{"formula": "orthorhombic Sn2In6Ca", "sg": "Fmmm", "xc": "DFT (r2SCAN)", "density [g/cm3]": 6.70, "cohesive energy per atom [eV atom⁻¹]": 2.70, "Fermi-level density of states [per eV per atom]": 0.49}